Simulation summary

1. BeZn3Se4(11-20) (space group R3m), 7.8 Å slab: DFT (PBEsol) ionization energy 5.79 eV
2. GaAlSSe2(010) (space group Cc), 23.0 Å slab: hybrid DFT (HSE06) ionization energy 6.59 eV